Simulation summary

TaB [Fm-3m] by PBE → DOS within ~0.2 eV of EF 0.186 states/eV per atom, average vF 6.123 10⁵ m/s
CeTe, (110)-cut slab, thickness ~8 Å, Bi replacing the outermost Ce atoms by LDA (remark: doubtful) → DOS within ~0.2 eV of EF 1.244 states/eV per atom, spin polarization ratio near the Fermi energy 56.31 %
CoNiGeSi(0 1 0) surface [Pmn2_1], slab thickness = 10.6 Å by PW91 → DOS within ~0.2 eV of EF 0.756 states/eV per atom
YAlSi [Cmcm] by LDA → DOS within ~0.2 eV of EF 0.292 states/eV per atom
WMo2 [I4/mmm] by LDA → DOS within ~0.2 eV of EF 0.575 states/eV per atom, average vF 7.066 10⁵ m/s
NbWMo2(0 1 0) surface [Cmm2], slab thickness = 6.8 Å by WC → DOS within ~0.2 eV of EF 1.028 states/eV per atom
Ba [Fm-3m], (111) surface, 3.6 Å film by PBEsol → DOS within ~0.2 eV of EF 4.368 states/eV per atom
Th3B2C3(1 1 0) surface [P2/m], slab thickness = 7.8 Å by PBEsol → DOS within ~0.2 eV of EF 0.330 states/eV per atom